Calculated properties

According to SevenNet-l3i5 (machine-learned potential), P6Re3Sb2W (Cm, No. 8) (remark: doubtful: it relaxed to a cell whose proportions differ from the given one's by over 8%) has a bulk modulus B of 146 GPa. According to PBEsol, C3Fe4O (R-3m, No. 166) has a volume of 8.0 Å3/atom. According to LDA, Mg4O8SiSn (P3m1, No. 156) (ε = +2% along [1-100], all other strain components zero) has a harmonic average of the effective mass of holes over crystal directions of 3.405 mₑ. At the r2SCAN+D3(BJ)-ATM level, KO3Ru (P21/c, No. 14) (under biaxial strain of +1% in the (001) plane, other dimensions fixed) shows a net spin moment of 0.20 μ_B/atom. According to HSE06, C2CoU2 (I4/mmm, No. 139) has a computed band gap of 0.00 eV. At the BEEF-vdW level, I2SSr2 (R-3m, No. 166) shows a harmonic average of the effective mass of holes over crystal directions of 0.881 mₑ, a Hill-averaged shear modulus G_H of 7.60 GPa, a VRH-averaged elastic modulus E of 19.38 GPa, a c11 of 38.08 GPa and a c12 of 10.02 GPa. At the TPSS level, GaAl3P3As (R3m) shows a harmonic average of the effective mass of holes over crystal directions of 0.299 mₑ. At the PBEsol level, AgCuHgPbS4 (I-4, No. 82) shows a ΔH_f of -0.20 eV per atom. According to RPA@r2SCAN, Ir2NiPt (P4/mmm, No. 123) has an energy difference ΔE with respect to the I-4m2 phase of 89.02 meV/atom. According to PET-OMat-S (machine-learned potential), C3Ti2V2 (R3m, No. 160) (-2% (0001) biaxial strain) has a volume of 10.4 Å3/atom. According to r2SCANh, Br3ClGe4O4Zn2 (P1, No. 1) (8 GPa) has a computed band gap of 2.84 eV. According to rVV10, C2H6Cd (P21/c, No. 14) (2 GPa) (remark: doubtful) has a harmonic average of the effective mass of holes over crystal directions of 1.696 mₑ. At the HSE06 level, Cs8SSeTe2 (P2/m, No. 10) shows a mass per unit volume of 3.676 g/cm^3, an average nearest-neighbor distance of 3.642 Å, a unit-cell edge length a of 10.59 Å, a lattice constant b of 6.111 Å, a lattice constant c of 10.59 Å and a cell angle beta (conventional cell) of 109.5 degrees. At the LAK level, Al4N5Sc (Immm, No. 71) (-2.4% (001) biaxial strain) shows a CBM effective mass of 0.54 mₑ. According to PBEsol, CrMoN4Ti2 (R3m, No. 160) (in the unit cell of CrTi2ZrN4) has an electronic DOS in a window of about ±0.2 eV centered on the Fermi energy of 0.506 states/eV per atom, a spin polarization around the Fermi energy of 4.87 % and a largest local spin magnetic moment μ_spin of 2.140 Bohr magnetons. At the vdW-DF3-opt1 level, Au4Cd3Zr2 (C2/m, No. 12) (remark: doubtful: it includes the strain energy of another functional's geometry) shows a ΔH_f of -0.38 eV per atom. At the LDA level, CTe2 (P42/mnm, No. 136) shows a volume of 32.4 Å3/atom. According to r²SCAN, Ir5Ni (P4/mmm, No. 123) has an electronic DOS in a window of about ±0.2 eV centered on the Fermi energy of 0.945 states/eV per atom. At the BEEF-vdW level, AgPd7 (Fm-3m, No. 225) shows an electronic DOS in a window of about ±0.2 eV centered on the Fermi energy of 1.725 states/eV per atom, a Hill-averaged shear modulus G_H of 39.76 GPa, a VRH-averaged elastic modulus E of 108.6 GPa, a c11 of 163.3 GPa, a c12 of 120.7 GPa and a c44 of 60.25 GPa. At the SevenNet-l3i5 (machine-learned potential) level, MnNb2Zr (P4/mmm, No. 123) shows a volume of 17.9 Å3/atom. At the PBEsol level, BiCdP (C2, No. 5) shows an electronic DOS in a window of about ±0.2 eV centered on the Fermi energy of 0.054 states/eV per atom. At the vdW-DF-C09 level, AsBa2BiLi2 (Ama2, No. 40) (remark: doubtful: it includes the strain energy of another functional's geometry) shows a relative energy E_rel (reference: P-6m2 ordering) of -1.719 meV/atom. At the r2SCAN+rVV10 level, Cd2Mg2SeTe3 (Amm2, No. 38) shows a median optical transition energy of 5.169 eV. According to PET-OMat-S (machine-learned potential), Cu3PS4 (I-42m, No. 121) has a Hill-averaged shear modulus G_H of 36.44 GPa, a VRH-averaged elastic modulus E of 95.23 GPa, a c11 of 114.1 GPa, a c12 of 63.58 GPa, a c13 of 68.20 GPa and a c33 of 110.7 GPa. At the PET-OMat-S (machine-learned potential) level, Ag2Ga2MgY2 (P1, No. 1) (P1-type ordering) shows a polycrystalline transverse sound velocity of 2.030 km/s and a Θ_D (elastic) of 244.0 K. According to HSE06, PbFCl-type FLaS (+0.5% (001) biaxial strain) has a computed band gap of 2.24 eV. As measured, unstrained FLaS (tetragonal, PbFCl type, P4/nmm) has an optical gap of 3.0 eV (diffuse reflectance). According to HSE06, GeHf3Si2Ta3 (P-62m, No. 189) has a volume of 17.8 Å3/atom. According to PET-OMAD-S+D3(BJ) (machine-learned potential), Al4AsGa2P5 (Cm, No. 8) has a Hill-averaged shear modulus G_H of 42.08 GPa, a VRH-averaged elastic modulus E of 108.1 GPa, a Voigt-Reuss-Hill Poisson ratio ν_VRH of 0.285, a H_V (empirical estimate) of 6.353 GPa, a v_L (polycrystal) of 6.539 km/s and a polycrystalline transverse sound velocity of 3.587 km/s. At the HSE06 level, Li2Se2Sr (I41/amd, No. 141) shows a ΔH_f of -1.56 eV per atom. At the PBEsol level, Ag12InSn2 (I4/m, No. 87) shows an electronic DOS in a window of about ±0.4 eV centered on the Fermi energy of 0.264 states/eV per atom. At the rVV10 level, C21H12OSe2 (P2/c, No. 13) (remark: doubtful: the cells may differ in a second way, such as a distortion that only some of them made, so their differences needn't come from the stated change) shows a lowest Γ-point phonon frequency excluding acoustic modes (imaginary reported as negative) of 29.03 1/cm. According to PBEsol, Ir2Te (P63/mmc, No. 194) has a lowest Γ-point phonon frequency excluding acoustic modes (imaginary reported as negative) of 61.88 1/cm.